Q: What does ωB97M-V//ωB97X-D3(BJ) give for the gas-phase dissociation SnMe(vinyl)⁺ → SnMe + C2H3⁺ (remark: not checked against measurements)?
A: The energy change on dissociation at 0 K is 3.54 eV.